With vdW-DF-C09, we obtain for Na2Al2PoTe3 (space group Fmm2) a calculated band gap of 1.13 eV.

Calculations on rhombohedral CdHg$_4$SeTe$_4$ (space group R3m, no. 160) ((11-20) in-plane biaxial strain of +4.5%) with vdW-DF-cx yield a calculated band gap of 0.00 eV.

Calculations on hexagonal Al$_2$BaSn$_3$ (space group P6/mmm, no. 191) with HISS+SOC yield a calculated band gap of 0.00 eV.

With PBEsol, we obtain for Mg3HgS4 (space group Cmmm) (remark: doubtful: the gap is so narrow that the bands may be crossed or inverted) a calculated band gap of 0.13 eV.

Calculations on MgPtPdSi (space group Pmmm) (on the lattice of MgPtPdGe) with HSE12s+SOC yield a calculated band gap of 0.00 eV.

With r²SCAN+D3(BJ)+SOC, we obtain for orthorhombic Al$_2$Mo$_3$Ti$_3$ (space group Pmm2, no. 25) a calculated band gap of 0.00 eV.

With TASK, we obtain for orthorhombic Al$_4$P$_3$Sb (space group Amm2, no. 38) (under uniaxial strain of -3.6% in the [100] direction) a calculated band gap of 0.59 eV.

With HSE06, we obtain for hexagonal BGaTi (space group P-6m2, no. 187) ((0001) in-plane biaxial strain of -1%) a calculated band gap of 0.00 eV.

With r²SCAN+rVV10, we obtain for 2H-molybdenum(IV) telluride a calculated band gap of 0.87 eV. In experiments on MoTe2 (P63/mmc), the band gap is 1.0 eV (2H, bulk, indirect).

With HSE06, we obtain for RbNaZnS2 (space group C2/c) a calculated band gap of 3.46 eV.

Calculations on tetragonal CdMgP$_4$Sn$_2$ (space group I-4, no. 82) with HSE06 yield a calculated band gap of 1.67 eV.

With PBEsol, we obtain for Cd2Si3GeO10 (space group P-1) a calculated band gap of 2.79 eV.